Calculated properties

formula; symmetry; case; theory; volume [Å³ per atom]
Sc2InAlN4; R3m; -; vdW-DF-cx; 11
Sc2InGaO6; P-3m1; -2% uniaxial strain along [0001]; HSE06; 12
YCoSi; P4/nmm; -; optPBE-vdW; 18
LaCo; R-3m; -; PET-OMat-S (machine-learned potential); 25